Q: What does r2SCAN meta-GGA give for NaCN2H (space group Pbcm)?
A: The root-mean-square displacement of nitrogen atoms along a at 298 K is 0.147 Å, the b-axis RMS displacement of N at 298 K is 0.113 Å, the rms vibrational amplitude of nitrogen in the c direction at 298 K is 0.154 Å, the root-mean-square displacement of hydrogen atoms along a at 298 K is 0.178 Å, the b-axis RMS displacement of H at 298 K is 0.180 Å and the rms vibrational amplitude of hydrogen in the c direction at 298 K is 0.291 Å.

Task: estimate the r²SCAN+rVV10 result for BaSrMgS3 (space group Pnma).
Answer: root-mean-square displacement of magnesium atoms along a at 298 K 0.093 Å, b-axis RMS displacement of Mg at 298 K 0.095 Å, rms vibrational amplitude of magnesium in the c direction at 298 K 0.099 Å, root-mean-square displacement of sulfur atoms along a at 298 K 0.097 Å, b-axis RMS displacement of S at 298 K 0.100 Å and rms vibrational amplitude of sulfur in the c direction at 298 K 0.101 Å

Task: estimate the r²SCAN+rVV10 result for SrYAgTe2S (space group Cmcm).
Answer: root-mean-square displacement of sulfur atoms along a at 298 K 0.094 Å, b-axis RMS displacement of S at 298 K 0.104 Å and rms vibrational amplitude of sulfur in the c direction at 298 K 0.096 Å

Q: What does r2SCAN meta-GGA give for orthorhombic ZnSiO3 pyroxene?
A: The root-mean-square displacement of oxygen atoms along a at 298 K is 0.085 Å, the b-axis RMS displacement of O at 298 K is 0.085 Å and the rms vibrational amplitude of oxygen in the c direction at 298 K is 0.101 Å.

Task: estimate the r2SCAN meta-GGA result for HoMoO4F (space group P21/c).
Answer: root-mean-square displacement of oxygen atoms along a at 298 K 0.105 Å, b-axis RMS displacement of O at 298 K 0.102 Å, rms vibrational amplitude of oxygen in the c direction at 298 K 0.102 Å, root-mean-square displacement of fluorine atoms along a at 298 K 0.107 Å, b-axis RMS displacement of F at 298 K 0.098 Å and rms vibrational amplitude of fluorine in the c direction at 298 K 0.093 Å

Task: estimate the r2SCAN meta-GGA result for BaSrBi2O6 (space group P21).
Answer: root-mean-square displacement of bismuth atoms along a at 298 K 0.072 Å, b-axis RMS displacement of Bi at 298 K 0.070 Å, rms vibrational amplitude of bismuth in the c direction at 298 K 0.073 Å, root-mean-square displacement of oxygen atoms along a at 298 K 0.109 Å, b-axis RMS displacement of O at 298 K 0.114 Å and rms vibrational amplitude of oxygen in the c direction at 298 K 0.118 Å

Q: What does r²SCAN+U give for Ni2PdF8 (space group C2/m)?
A: The root-mean-square displacement of fluorine atoms along a at 298 K is 0.109 Å, the b-axis RMS displacement of F at 298 K is 0.112 Å and the rms vibrational amplitude of fluorine in the c direction at 298 K is 0.105 Å.

Task: estimate the r2SCAN meta-GGA result for wurtzite-derived MnGeN2.
Answer: root-mean-square displacement of manganese atoms along a at 298 K 0.080 Å, b-axis RMS displacement of Mn at 298 K 0.073 Å, rms vibrational amplitude of manganese in the c direction at 298 K 0.077 Å, root-mean-square displacement of germanium atoms along a at 298 K 0.059 Å, b-axis RMS displacement of Ge at 298 K 0.059 Å and rms vibrational amplitude of germanium in the c direction at 298 K 0.060 Å

Task: estimate the r2SCAN meta-GGA result for YRhB4 (space group Pbam).
Answer: root-mean-square displacement of yttrium atoms along a at 298 K 0.054 Å, b-axis RMS displacement of Y at 298 K 0.055 Å, rms vibrational amplitude of yttrium in the c direction at 298 K 0.056 Å, root-mean-square displacement of rhodium atoms along a at 298 K 0.052 Å, b-axis RMS displacement of Rh at 298 K 0.051 Å and rms vibrational amplitude of rhodium in the c direction at 298 K 0.055 Å

Task: estimate the r2SCAN meta-GGA result for ScCoGe (space group Pnma).
Answer: root-mean-square displacement of scandium atoms along a at 298 K 0.074 Å, b-axis RMS displacement of Sc at 298 K 0.074 Å, rms vibrational amplitude of scandium in the c direction at 298 K 0.076 Å, root-mean-square displacement of cobalt atoms along a at 298 K 0.075 Å, b-axis RMS displacement of Co at 298 K 0.068 Å and rms vibrational amplitude of cobalt in the c direction at 298 K 0.070 Å

Task: estimate the r2SCAN meta-GGA result for Ba2Si3O8 (space group P21/c).
Answer: root-mean-square displacement of barium atoms along a at 298 K 0.097 Å, b-axis RMS displacement of Ba at 298 K 0.098 Å, rms vibrational amplitude of barium in the c direction at 298 K 0.089 Å, root-mean-square displacement of silicon atoms along a at 298 K 0.086 Å, b-axis RMS displacement of Si at 298 K 0.078 Å and rms vibrational amplitude of silicon in the c direction at 298 K 0.080 Å

Q: What does r2SCAN meta-GGA give for Pr2O2Te (space group I4/mmm)?
A: The rms vibrational amplitude of praseodymium in the c direction at 298 K is 0.079 Å, the square root of the mean-square displacement (MSD) of Pr along an axis normal to c at 298 K is 0.074 Å, the rms vibrational amplitude of oxygen in the c direction at 298 K is 0.094 Å, the square root of the mean-square displacement (MSD) of O along an axis normal to c at 298 K is 0.077 Å, the rms vibrational amplitude of tellurium in the c direction at 298 K is 0.097 Å and the square root of the mean-square displacement (MSD) of Te along an axis normal to c at 298 K is 0.108 Å.

Task: estimate the r2SCAN meta-GGA result for Ba3Sb2O6 (space group P-1).
Answer: root-mean-square displacement of barium atoms along a at 298 K 0.120 Å, b-axis RMS displacement of Ba at 298 K 0.112 Å, rms vibrational amplitude of barium in the c direction at 298 K 0.121 Å, root-mean-square displacement of antimony atoms along a at 298 K 0.101 Å, b-axis RMS displacement of Sb at 298 K 0.099 Å and rms vibrational amplitude of antimony in the c direction at 298 K 0.106 Å

Q: What does r2SCAN meta-GGA give for La2SiO4(CO3) (space group P-1)?
A: The root-mean-square displacement of lanthanum atoms along a at 298 K is 0.076 Å, the b-axis RMS displacement of La at 298 K is 0.081 Å, the rms vibrational amplitude of lanthanum in the c direction at 298 K is 0.073 Å, the root-mean-square displacement of silicon atoms along a at 298 K is 0.067 Å, the b-axis RMS displacement of Si at 298 K is 0.068 Å and the rms vibrational amplitude of silicon in the c direction at 298 K is 0.069 Å.

Task: estimate the r2SCAN meta-GGA result for AgCu2AsS4 (space group I-42m).
Answer: rms vibrational amplitude of sulfur in the c direction at 298 K 0.114 Å and square root of the mean-square displacement (MSD) of S along an axis normal to c at 298 K 0.105 Å

Task: estimate the r²SCAN+U result for MoSiP3O11 (space group R-3c).
Answer: rms vibrational amplitude of oxygen in the c direction at 298 K 0.104 Å and square root of the mean-square displacement (MSD) of O along an axis normal to c at 298 K 0.102 Å

Q: What does r2SCAN meta-GGA give for Ca2Al2O5 (space group Ima2)?
A: The root-mean-square displacement of oxygen atoms along a at 298 K is 0.075 Å, the b-axis RMS displacement of O at 298 K is 0.074 Å and the rms vibrational amplitude of oxygen in the c direction at 298 K is 0.079 Å.

Task: estimate the r²SCAN+rVV10 result for GdSI (space group Pmmn).
Answer: root-mean-square displacement of gadolinium atoms along a at 298 K 0.092 Å, b-axis RMS displacement of Gd at 298 K 0.091 Å, rms vibrational amplitude of gadolinium in the c direction at 298 K 0.140 Å, root-mean-square displacement of sulfur atoms along a at 298 K 0.099 Å, b-axis RMS displacement of S at 298 K 0.083 Å and rms vibrational amplitude of sulfur in the c direction at 298 K 0.143 Å

Task: estimate the r2SCAN meta-GGA result for K2SnO3 (space group Pnma).
Answer: root-mean-square displacement of potassium atoms along a at 298 K 0.141 Å, b-axis RMS displacement of K at 298 K 0.123 Å, rms vibrational amplitude of potassium in the c direction at 298 K 0.130 Å, root-mean-square displacement of tin atoms along a at 298 K 0.070 Å, b-axis RMS displacement of Sn at 298 K 0.091 Å and rms vibrational amplitude of tin in the c direction at 298 K 0.093 Å

Q: What does r2SCAN meta-GGA give for TiPt8 (space group I4/mmm)?
A: The rms vibrational amplitude of titanium in the c direction at 298 K is 0.068 Å, the square root of the mean-square displacement (MSD) of Ti along an axis normal to c at 298 K is 0.071 Å, the rms vibrational amplitude of platinum in the c direction at 298 K is 0.064 Å and the square root of the mean-square displacement (MSD) of Pt along an axis normal to c at 298 K is 0.064 Å.

Task: estimate the r²SCAN+rVV10 result for Sr6P3N (space group R-3).
Answer: rms vibrational amplitude of strontium in the c direction at 298 K 0.132 Å, square root of the mean-square displacement (MSD) of Sr along an axis normal to c at 298 K 0.111 Å, rms vibrational amplitude of phosphorus in the c direction at 298 K 0.137 Å, square root of the mean-square displacement (MSD) of P along an axis normal to c at 298 K 0.109 Å, rms vibrational amplitude of nitrogen in the c direction at 298 K 0.121 Å and square root of the mean-square displacement (MSD) of N along an axis normal to c at 298 K 0.108 Å

Q: What does r2SCAN meta-GGA give for CuAuF4 (space group P-1)?
A: The root-mean-square displacement of fluorine atoms along a at 298 K is 0.153 Å, the b-axis RMS displacement of F at 298 K is 0.147 Å and the rms vibrational amplitude of fluorine in the c direction at 298 K is 0.130 Å.

Q: What does r2SCAN meta-GGA give for Sr2MgPtO6 (space group R-3)?
A: The rms vibrational amplitude of oxygen in the c direction at 298 K is 0.108 Å and the square root of the mean-square displacement (MSD) of O along an axis normal to c at 298 K is 0.100 Å.

Q: What does r2SCAN meta-GGA give for Ba8Zr3Sb4O24 (space group I4/mmm)?
A: The rms vibrational amplitude of oxygen in the c direction at 298 K is 0.087 Å and the square root of the mean-square displacement (MSD) of O along an axis normal to c at 298 K is 0.087 Å.

Q: What does r2SCAN meta-GGA give for Mg2InSbO6 (space group R3)?
A: The rms vibrational amplitude of oxygen in the c direction at 298 K is 0.074 Å and the square root of the mean-square displacement (MSD) of O along an axis normal to c at 298 K is 0.069 Å.

Task: estimate the r²SCAN+U result for MnInCr2O6 (space group P1).
Answer: root-mean-square displacement of manganese atoms along a at 298 K 0.057 Å, b-axis RMS displacement of Mn at 298 K 0.058 Å, rms vibrational amplitude of manganese in the c direction at 298 K 0.059 Å, root-mean-square displacement of indium atoms along a at 298 K 0.061 Å, b-axis RMS displacement of In at 298 K 0.060 Å and rms vibrational amplitude of indium in the c direction at 298 K 0.064 Å

Task: estimate the r2SCAN meta-GGA result for Ho2SiO4S (space group Pbcm).
Answer: root-mean-square displacement of oxygen atoms along a at 298 K 0.074 Å, b-axis RMS displacement of O at 298 K 0.075 Å, rms vibrational amplitude of oxygen in the c direction at 298 K 0.075 Å, root-mean-square displacement of sulfur atoms along a at 298 K 0.090 Å, b-axis RMS displacement of S at 298 K 0.100 Å and rms vibrational amplitude of sulfur in the c direction at 298 K 0.077 Å

Task: estimate the r²SCAN+rVV10 result for Sc2Te3 (space group P21/m).
Answer: root-mean-square displacement of scandium atoms along a at 298 K 0.108 Å, b-axis RMS displacement of Sc at 298 K 0.100 Å, rms vibrational amplitude of scandium in the c direction at 298 K 0.100 Å, root-mean-square displacement of tellurium atoms along a at 298 K 0.097 Å, b-axis RMS displacement of Te at 298 K 0.097 Å and rms vibrational amplitude of tellurium in the c direction at 298 K 0.102 Å

Q: What does r2SCAN meta-GGA give for η-Mn3N2 (space group I4/mmm)?
A: The rms vibrational amplitude of manganese in the c direction at 298 K is 0.066 Å, the square root of the mean-square displacement (MSD) of Mn along an axis normal to c at 298 K is 0.071 Å, the rms vibrational amplitude of nitrogen in the c direction at 298 K is 0.064 Å and the square root of the mean-square displacement (MSD) of N along an axis normal to c at 298 K is 0.073 Å.

Q: What does r²SCAN+rVV10 give for AgCd2InSe4 (space group I-42m)?
A: The rms vibrational amplitude of selenium in the c direction at 298 K is 0.139 Å and the square root of the mean-square displacement (MSD) of Se along an axis normal to c at 298 K is 0.134 Å.

Task: estimate the r²SCAN+rVV10 result for 3R-ZrCl2 (space group R3m).
Answer: rms vibrational amplitude of zirconium in the c direction at 298 K 0.089 Å, square root of the mean-square displacement (MSD) of Zr along an axis normal to c at 298 K 0.070 Å, rms vibrational amplitude of chlorine in the c direction at 298 K 0.097 Å and square root of the mean-square displacement (MSD) of Cl along an axis normal to c at 298 K 0.088 Å

Q: What does r²SCAN+U give for CoAs2O4 (space group P42/m)?
A: The rms vibrational amplitude of cobalt in the c direction at 298 K is 0.071 Å, the square root of the mean-square displacement (MSD) of Co along an axis normal to c at 298 K is 0.091 Å, the rms vibrational amplitude of arsenic in the c direction at 298 K is 0.085 Å, the square root of the mean-square displacement (MSD) of As along an axis normal to c at 298 K is 0.093 Å, the rms vibrational amplitude of oxygen in the c direction at 298 K is 0.083 Å and the square root of the mean-square displacement (MSD) of O along an axis normal to c at 298 K is 0.116 Å.